Calculated properties

SnBe₂Ir₅Gd₂ [P4/mbm]
functional: PBEsol, fully quasi-harmonic
mean linear thermal expansion coefficient at 300 K (full QHA, PBEsol): 9.7 ppm/°C

OsPa₂As [R3̄m]
functional: PBEsol, fully quasi-harmonic
mean linear thermal expansion coefficient at 300 K (full QHA, PBEsol): 6.8 ppm/°C

NbRhO₄ [Imma]
functional: PBEsol, fully quasi-harmonic
mean linear thermal expansion coefficient at 300 K (full QHA, PBEsol): 2.9 ppm/°C

Lu₂PbSe₄ [P2/m]
functional: PBEsol
mean linear thermal expansion coefficient at 300 K (full QHA, PBEsol): 14.5 ppm/°C
fraction of the positive contribution to thermal expansion canceled by modes with negative Grüneisen parameters at 300 K (PBEsol): 0.0 %

PtTi [Pnma]
functional: PBEsol
mean linear thermal expansion coefficient at 300 K (full QHA, PBEsol): 7.9 ppm/°C
fraction of the positive contribution to thermal expansion canceled by modes with negative Grüneisen parameters at 300 K (PBEsol): 0.0 %

PbRhLi₂ [F4̄3m]
functional: PBEsol
mean linear thermal expansion coefficient at 300 K (full QHA, PBEsol): 17.0 ppm/°C
fraction of the positive thermal expansion canceled by negative-Grüneisen modes at 300 K (PBEsol): 0.0 %

BiScO3 [R3c]
functional: PBEsol, fully quasi-harmonic
mean linear thermal expansion coefficient at 300 K (full QHA, PBEsol): 8.4 ppm/°C

BeNaAs [P4/nmm]
functional: PBEsol
mean linear thermal expansion coefficient at 300 K (full QHA, PBEsol): 23.3 ppm/°C
fraction of the positive thermal expansion canceled by negative-Grüneisen modes at 300 K (PBEsol): 0.0 %

Sc2Hf5O13 [P1]
functional: PBEsol, fully quasi-harmonic
mean linear thermal expansion coefficient at 300 K (full QHA, PBEsol): 9.7 ppm/°C

Lu3TaO4N2 [P1]
functional: PBEsol
mean linear thermal expansion coefficient at 300 K (full QHA, PBEsol): 6.6 ppm/°C
fraction of the positive contribution to thermal expansion canceled by modes with negative Grüneisen parameters at 300 K (PBEsol): 0.0 %

Rh₈Ni₁₂V₃B₆ [Fm3̄m]
functional: PBEsol
mean linear thermal expansion coefficient at 300 K (full QHA, PBEsol): 8.1 ppm/°C
fraction of the positive thermal expansion canceled by negative-Grüneisen modes at 300 K (PBEsol): 0.0 %

Ti₇Hf₆B₁₆ [Imm2]
functional: PBEsol, fully quasi-harmonic
mean linear thermal expansion coefficient at 300 K (full QHA, PBEsol): 5.8 ppm/°C

Cu₂B₂SeS₃ [C2]
functional: PBEsol, fully quasi-harmonic
mean linear thermal expansion coefficient at 300 K (full QHA, PBEsol): 8.1 ppm/°C

Au₄PbBaS₄ [C2]
functional: PBEsol, fully quasi-harmonic
mean linear thermal expansion coefficient at 300 K (full QHA, PBEsol): 15.2 ppm/°C

CsKSrWO5 [P4/nmm]
functional: PBEsol
mean linear thermal expansion coefficient at 300 K (full QHA, PBEsol): 19.3 ppm/°C
fraction of the positive thermal expansion canceled by negative-Grüneisen modes at 300 K (PBEsol): 0.0 %

Ti2Ni5Pt [Cmcm]
functional: PBEsol, fully quasi-harmonic
mean linear thermal expansion coefficient at 300 K (full QHA, PBEsol): 9.9 ppm/°C